First-principles data

## ordered Ga0.75Al0.25N (space group Pmc21, #26), [100] axis strained uniaxially by -3%
PBE results
energy relative to the unstrained cell: 9.846 meV/atom
uniaxial stress, positive in tension: -9.154 GPa

## Cu2O (space group Pn-3m), +1.6% biaxial strain in the (001) plane
rigid-ion Morse (force field) results
energy relative to the unstrained cell: -0.545 meV/atom
mean in-plane stress, positive in tension: -0.434 GPa

## Sn5SiGe6 (space group P3m1), -3% biaxial strain in the (11-20) plane, other dimensions held
PBEsol results
remark: doubtful
energy relative to the unstrained cell: 22.40 meV/atom

## HfSn3Se8 (space group I-42m, #121), (001) in-plane biaxial strain of -0.75%
PET-OMAD-S (machine-learned potential) results
energy relative to the unstrained cell: 0.869 meV/atom
mean in-plane stress, positive in tension: -0.774 GPa

## ZnSO4 (space group Pnma), -0.8% uniaxial strain along [010]
PET-OMAD-S+D3(BJ) (machine-learned potential) results
energy relative to the unstrained cell: 0.185 meV/atom
uniaxial stress, positive in tension: -0.695 GPa

## SnGeO4 (space group P-421m), +1.12% shear strain between [100] and [001]
rigid-ion Morse (force field) results
energy relative to the unstrained cell: 0.584 meV/atom
shear stress: 1.567 GPa

## W3MoIr2Cu2 (space group Pm), +3% biaxial strain in the (010) plane, other dimensions held
SevenNet-l3i5 (machine-learned potential) results
energy relative to the unstrained cell: 44.41 meV/atom
mean in-plane stress, positive in tension: 14.71 GPa

## C, sheet, +0.5% biaxial strain in its plane
GFN1-xTB (tight binding) results
energy relative to the unstrained cell: 1.935 meV/atom
mean in-plane stress, positive in tension: 2.344 N/m